Computed values

| Compound | Space group | Functional | Excess of the smallest direct bandgap over the fundamental bandgap at the DD-r2SCANH level [eV] |
|---|---|---|---|
| CaSc₂Se₄ | Fd3̄m | DD-r2SCANH with spin-orbit coupling | 0.00 |